First-principles data

We ran optB88-vdW//rev-vdW-DF2 on CCHCHCCHC(ads) → CCHCHC(ads) + CHC(ads) on Rh(111) (remark: the same calculation in rev-vdW-DF2 missed its lab check) and found that its activation barrier from the adsorbed reactant is 1.51 eV. We ran rev-vdW-DF2//r2SCAN+rVV10 on the reaction O-H* + HfCp2Cl2 → O-Hf(C5H5)Cl2* + CpH (HfCp2Cl2 = dichlorobis(cyclopentadienyl)hafnium) on amorphous SiO2 with 4.1 OH per nm² (1.45 nm² cell) (remark: r2SCAN+rVV10 missed its lab check on barriers; a higher saddle may lie on the way; one patch of a glass that a learned potential made; the adsorbed and transition states count from slightly different forms of the surface; the slab has a lower form) and found that its activation barrier (from the adsorbed state) is 1.43 eV. When polar orthorhombic (Pca21) HfO2 with Mg on 3.12% of the cation sites and compensating vacancies on 1.56% of the O sites ((001) film at 0% biaxial strain, one quasi-random Hf31MgO63 cell) is calculated with r2SCAN+rVV10 (remark: not checked against measurements), the lattice constant a is 5.223 Å, the lattice constant b is 5.015 Å and the lattice constant c is 5.055 Å. When Be-doped tetragonal (P42/nmc) ZrO2 with Be on 3.12% of cation sites and compensating vacancies on 1.56% of O sites (Zr31BeO63 SQS supercell, one configuration, matched to the polar phase's (001) plane at 0% biaxial strain, own lowest-energy orientation) is calculated with r²SCAN (remark: not checked against measurements; the tetragonal cell is distorted, and is tetragonal only on average), the mean optical permittivity is 4.91. We ran HSE06 on r2SCAN geometries on an O atom (bonded to 2 In and 1 Ga; 2.82 Å from the defect) at an O vacancy (charge 0; the missing O was bonded to 2 Ga and 2 Zn; nearest metals Ga at 1.5 Å, Ga at 1.6 Å, Zn at 2.5 Å, Zn at 3.3 Å and Zn at 3.6 Å) in amorphous InGaZnO4 of low density (5.24 g/cm³) (remark: such values missed their lab check; a learned potential made the glass) and found that its quadrupole coupling C_Q of ¹⁷O is 4.83 MHz. We ran LAK on r2SCAN geometries on an In atom (bonded to 5 O at 2.07 to 2.28 Å) in amorphous In-Ga-Zn oxide (In:Ga:Zn = 2:3:1) (defect-free, quenched sample 2) (remark: such values missed their lab check, which had only other elements; a learned potential made the glass) and found that its quadrupole coupling C_Q of ¹¹⁵In is 232 MHz. We ran HSE06-D3(BJ)//r2SCAN+rVV10 on the reaction Mo(cht)(CO)3 → Mo(cht)(CO)2* + CO (Mo(cht)(CO)3 = tricarbonyl(cycloheptatriene)molybdenum) at a full inhibitor layer of acetylacetone (enol) (bound by Hacac + NH2* → C5H7O2* + NH3; 3.4 per nm²), less one molecule per cell, on amorphous Si3N4 surface with 4.3 NH2 nm⁻² and 4.3 NH nm⁻² (1.16 nm² periodic slab model) (remark: not checked against measurements; its edge-sharing tetrahedra may be unusually reactive; one patch of a glass that a learned potential made; the separated products may be too high; the slab has a lower form) and found that its reaction energy (from the separated reactants to the separated products) is 1.91 eV. When one impact of a neutral 14.3 eV Xe atom on bare Pt(111) surface (projectile launched 45° from the normal, aimed to miss one top-layer platinum atom by 1.84 Å and another by 1.91 Å, 0 K substrate, depths taken from the highest host atom, negative above it) is calculated with r2SCAN molecular dynamics (remark: one trajectory, not a mean), the kinetic energy of the slab (at 90.2 fs) is 1.09 eV, the kinetic energy of the slab (at 108.2 fs) is 2.47 eV, the kinetic energy of the slab (at 116.3 fs) is 3.29 eV, the kinetic energy of the slab (at 129.3 fs) is 4.41 eV, the kinetic energy of the slab (at 170.5 fs) is 3.32 eV and the kinetic energy of the slab (at 210.8 fs) is 2.18 eV. We ran HSE06 on r2SCAN geometries on a Zn atom (bonded to 4 O at 1.91 to 2.06 Å) in amorphous In-Ga-Zn oxide (In:Ga:Zn = 1:3:2) (defect-free, quenched sample 4) (remark: such values missed their lab check; a learned potential made the glass) and found that its quadrupole coupling C_Q of ⁶⁷Zn is 22.2 MHz. We ran optB88-vdW//rev-vdW-DF2 on the loss of one O atom from adsorbed CHCHO to the Mo(110) surface, leaving C2H2* and O* (remark: the same calculation in rev-vdW-DF2 missed its lab check) and found that its activation barrier from the adsorbed reactant is 0.09 eV. We ran optB88-vdW//r2SCAN+rVV10 on HfCl4 adsorbed on a full inhibitor layer of pyrrole (bound by pyrrole → C4H4N* + ½ H2; 4.7 per nm²), less one molecule per cell, on bare W(110) surface (1.48 nm² periodic slab model) (remark: not checked against measurements) and found that its molecular adsorption energy (negative if bound) is -1.24 eV. We ran ωB97M-V/C-PCM//B3LYP-D4 on the aqueous oxidation of the Si-Si bond of Si(OH)-Si under the dimer of a nine-atom cage cut from Si(100) and capped with H (a cluster model of silicon) by peracetic acid (3 further explicit waters, etchant at 1 mol/L, multistep oxidation) (remark: this method missed its lab check; the change with temperature is unreliable) and found that its log10 of the Eyring rate per bond in s⁻¹ (80 °C, 1 mol/L of etchant) is -2.4. We ran r²SCAN on a Ni interstitial (Ni_i) in monoclinic ZrO2 and found that its distance from the Ni atom to its nearest neighbour, O (charge +3) is 1.79 Å. We ran detailed balance with unit sticking on RPBE//rev-vdW-DF2 on SiH4 adsorbed on Si-terminated Mo3Si(110) (remark: the same calculation in rev-vdW-DF2 missed its lab check on binding energies) and found that its log10 of the desorption rate constant in s⁻¹ (200 °C) is 8.0, its log10 of the desorption rate constant in s⁻¹ (300 °C) is 9.4 and its log10 of the desorption rate constant in s⁻¹ (400 °C) is 10.4. We ran PW6B95-D3(BJ)//ωB97X-D3(BJ) on MoO2Cl2 + CH3OH → MoO(CH3O)(OH)Cl2 (addition, gas phase) (remark: not checked against measurements) and found that its reaction enthalpy at 298 K is -27.6 kJ/mol. When an extra Ga atom in organosilicate glass (SiCOH) with CH2 as a quarter of its bridges (charge state q = 0, lowest-energy site per supercell, averaged over supercells) is calculated with PBEsol on r2SCAN geometries (remark: not checked against measurements; the glass is a bond-switching model), the solution energy (against bulk Ga) is 2.65 eV and the solution energy (against a free Ga atom) is -0.41 eV.